According to RPBE on r2SCAN+rVV10 geometries, one Sb atom on free-standing monolayer 1H-MoS2 with O in place of both S atoms of one column (remark: the same calculation in r2SCAN+rVV10 missed its lab check; the saddle is unconfirmed) has an E_TS − E_free atom for penetration through the sheet of 6.58 eV and a relative energy of the pass-through transition state (zero: adatom on pristine sheet) of 6.38 eV.

At the DD-r2SCAN level, Lu at the Hf position in baddeleyite-type HfO2 (total spin moment of 1 μB in the 0 charge state and 0 μB in the -1 charge state) (remark: the same atoms are lower as another defect; the host also self-traps holes; such values missed their lab check) shows a vertical photoionization energy for hole emission from charge state 0 of 2.32 eV.

According to PBE0-D3(BJ)//ωB97X-D3(BJ), the gas-phase dissociative electron attachment e⁻ + In(NMe3) → In⁻ + NMe3 (remark: not checked against measurements; an atom's spin-orbit lowering may be too small) has a thermochemical threshold at 0 K of 0.04 eV.

According to scalar-relativistic r2SCAN, an isolated pair of neutral Cr and Zr atoms (lowest electronic state found, positive if the Zr end is positive) has a μ(R = 0.25 Å) of 3.96 D, a μ(R = 0.3 Å) of 3.75 D, a μ(R = 0.35 Å) of 2.31 D, a μ(R = 0.4 Å) of 1.64 D, a μ(R = 0.45 Å) of -0.11 D and a μ(R = 0.5 Å) of -2.40 D.

At the r²SCAN level, Mn on Si's site in Si2N2O (Cmc21) (in its lowest form at each charge) (remark: not checked against measurements) shows a relaxation volume of the defect with charge 0 of 4.1 Å³.

According to r2SCAN + T-matrix and Boltzmann transport, W at the Sn position in rutile SnO2 (P42/mnm) (+2 charge state, 1 × 10²⁰ defects per cm³, excluding scattering by free carriers, isotropic average) (remark: this method missed its lab check on dopants that give free carriers; the defect's scattering is probably a little low; the change in the bonds probably reaches beyond the atoms calculated) has a κ_L at 200 K of 47.4 W/(m·K), a κ_L at 400 K of 24.9 W/(m·K) and a κ_L at 600 K of 17.1 W/(m·K).

At the r²SCAN level, SrHgSn (P63mc) (geometry optimized at the r²SCAN level) (remark: its Fermi surface is small, so slight doping could change this greatly) shows a resistivity–mean free path product for transport along a, constant-λ approximation of 137 ×10⁻¹⁶ Ω m², a product of bulk resistivity and electron mean free path for current along c, with constant mean free path of 206 ×10⁻¹⁶ Ω m² and a resistivity scaling figure of merit ρλ (constant-λ approximation, from orientation-averaged σ) of 154 ×10⁻¹⁶ Ω m².

At the r2SCAN+rVV10 level, SiMe3(NHSiMe3) adsorbed on amorphous SiO2 with 4.1 F per nm² (molecularly adsorbed at 0.69 per nm²) (remark: one small patch, and a learned potential made the glass; the surface is metastable, as it has a lower form) shows a closest nonbonded contact between adsorbate H and surface O of 2.41 Å.